Computed values

* BH adsorbed on the Mo(111) surface: rev-vdW-DF2 closest B(ads)–Mo(surf) contact 2.12 Å, boron–hydrogen bond length in the adsorbate 1.21 Å